Computed values

rVV10 predicts that a nanosheet of Fe2 Ni1 Te2 in Ibam, #72 (layer number N = 1) has a D(E) averaged from about 0.2 eV below to about 0.2 eV above EF of 0.905 states/eV per atom, a spin polarization near the Fermi level of -39.81 % and a largest atomic spin magnetic moment of 2.401 Bohr magnetons.
GGA-PBEsol gives the (010) surface of Sc3AsSe2 in C2/m (11.5 Å film) a D(E) averaged from about 0.2 eV below to about 0.2 eV above EF of 0.631 states/eV per atom.
HISS gives the (010) surface of HfTiNi2 in P21/m (9.9 Å film) a D(E) averaged from about 0.2 eV below to about 0.2 eV above EF of 0.512 states/eV per atom.
HSE gives a (001)-oriented Al2 C1 Mo3 surface in P4_132, #213 (5.1 Å slab) a D(E) averaged from about 0.2 eV below to about 0.2 eV above EF of 0.524 states/eV per atom.
vdW-DF-cx gives the (10-10) surface of Ca2VIr3 in P63/mmc (14.2 Å film) a D(E) averaged from about 0.2 eV below to about 0.2 eV above EF of 0.680 states/eV per atom.
r²SCAN gives a (100)-oriented Ni5 Pt4 surface in I4/mmm, #139 (11.7 Å slab) a D(E) averaged from about 0.2 eV below to about 0.2 eV above EF of 0.915 states/eV per atom, a spin polarization near the Fermi level of -54.99 % and a largest atomic spin magnetic moment of 1.013 Bohr magnetons.
r2SCAN+rVV10 gives Ge1 Mg1 Pd1 Pt1 in F-43m, #216 a D(E) averaged from about 0.2 eV below to about 0.2 eV above EF of 0.414 states/eV per atom and a mean Fermi velocity ⟨vF⟩ of 7.081 10⁵ m/s.
r2SCAN+SOC gives a (010)-oriented Mo3 Nb1 W2 surface in Cmmm, #65 (9.5 Å slab) a D(E) averaged from about 0.2 eV below to about 0.2 eV above EF of 1.310 states/eV per atom.
SCAN+rVV10 predicts that a (110)-oriented In2 Mg1 Sc3 surface in P4/mmm, #123 (10.0 Å slab) has a D(E) averaged from about 0.2 eV below to about 0.2 eV above EF of 0.949 states/eV per atom.
r²SCAN gives the (100) surface of Pd4Au3In2 in C2/m (8.3 Å film) a D(E) averaged from about 0.2 eV below to about 0.2 eV above EF of 0.439 states/eV per atom.
HSEsol gives a (101)-oriented Cu1 Rh5 surface in P4/mmm, #123 (10.4 Å slab) a D(E) averaged from about 0.2 eV below to about 0.2 eV above EF of 0.882 states/eV per atom.
HSE12 predicts that Ca1 Pd2 Sn1 in P6_3/mmc, #194 has a D(E) averaged from about 0.2 eV below to about 0.2 eV above EF of 0.415 states/eV per atom.